DFT results

[LAK on r2SCAN geometries] low-density amorphous InGaZnO4 (5.53 g/cm³), O atom (bonded to 2 In, 1 Ga and 1 Zn; 3.29 Å from the defect) at interstitial H (charge -1; as a hydroxyl; nearest metals Ga at 2.2 Å, Zn at 2.4 Å, In at 2.7 Å, Ga at 2.8 Å and Zn at 2.9 Å) (remark: such values missed their lab check; a learned potential made the glass; metals trap two of the electrons, and in HSE06 such forms are almost never as stable as charge +1; includes a lasting rearrangement of the glass): quadrupole coupling C_Q of ¹⁷O = -0.76 MHz